DFT results

LAK gives Ba₆SiGeO₂ (I4̄2m) (remark: doubtful: it includes the strain energy of another functional's geometry) a Ba₃GeO–Ba₃SiO mixing energy (I4/mcm endmembers as reference) of -0.203 meV atom⁻¹.